Computed values

At the LDA+U level, Be₂CuGaS₄ [I4̄2m] shows a reciprocal of the direction-averaged inverse hole effective mass of 0.455 m_e.
According to rVV10, Zn8Te3Se5 [Cm] has a reciprocal of the direction-averaged inverse hole effective mass of 0.475 m_e, a Voigt–Reuss–Hill shear modulus of 14.73 GPa, an E_VRH of 37.53 GPa, a highest Γ-point phonon frequency of the simulation cell of 200.7 cm-1, an energy of mixing ΔE_mix (reference states: ZnTe and ZnSe, both in space group R3̄m) of 9.048 meV/atom and a Voigt-Reuss-Hill Poisson ratio ν_VRH of 0.274.
At the DFT-LDA level, CdHgZn₂Se₄ [Pm] (remark: doubtful: the gap is so narrow that the bands may be inverted) shows a reciprocal of the direction-averaged inverse hole effective mass of 0.075 m_e.
At the BEEF-vdW level, La₂YIn₃Te₆ [C2/m] shows a reciprocal of the direction-averaged inverse hole effective mass of 0.246 m_e.
At the DFT (PBEsol) level, Ti4Ni3PtGe4 [P-43m] shows a reciprocal of the direction-averaged inverse hole effective mass of 0.780 m_e, a Voigt–Reuss–Hill shear modulus of 81.92 GPa, an E_VRH of 210.2 GPa, a highest Γ-point phonon frequency of the simulation cell of 311.7 cm-1, an energy of mixing ΔE_mix (reference states: TiPtGe and TiNiGe, both in space group F4̄3m) of 17.80 meV/atom and a Voigt-Reuss-Hill Poisson ratio ν_VRH of 0.283.
At the r2SCAN meta-GGA level, Ruddlesden-Popper Ba2SnO4 [I4/mmm] (remark: doubtful) shows a reciprocal of the direction-averaged inverse hole effective mass of 1.853 m_e.
At the DFT (PBEsol) level, Li4TeSeO8 [P2221] (remark: doubtful) shows a reciprocal of the direction-averaged inverse hole effective mass of 3.556 m_e.
According to r2SCAN meta-GGA, BiSbO₃ [P2₁] has a reciprocal of the direction-averaged inverse hole effective mass of 1.360 m_e.